| formula | space group | theory | result |
|---|---|---|---|
| intermetallic YbMgSn | No. 189 | DFT (r2SCAN) | interband ε2 (3 eV) 15; interband ε2 (5 eV) 5.0 |
| Sr$_{6}$CoC$_{2}$N$_{7}$ | No. 18 | DFT (r2SCAN) | electrons per atom (filled shells, Co 3d) 7.6; band centre from the valence band top (filled shells, Co 3d) -1.77 eV; electrons per atom (filled shells, C 2p) 2.0; band centre from the valence band top (filled shells, C 2p) -7.40 eV; electrons per atom (filled shells, N 2p) 4.4; band centre from the valence band top (filled shells, N 2p) -3.74 eV |